First-principles data

formula & space group & functional & result \\
\hline
orthorhombic Mn$_{2}$SiO$_{6}$ & Pnnm, no. 58 & HSE06 & largest atomic moment 2.50 μB; magnetisation 0.00 T; lead of parallel spins over the best other order -16 meV per magnetic atom \\
tetragonal ordered Sr$_{0.2}$Ca$_{0.8}$O & I4/m, no. 87 & HSE06 & calculated least direct gap 5.23 eV \\
orthorhombic YNiNbO$_{5}$ & Imm2, no. 44 & r2SCAN+U & formation energy -2.65 eV/atom \\
orthorhombic BeMnO$_{2}$ & Pca2$_{1}$, no. 29 & PBEsol+DMFT at 600 K & magnetic ions' share of the states at the poorer edge of the gap by DMFT, taken as 0 if there is no gap or a wide band sets it 0.00 % \\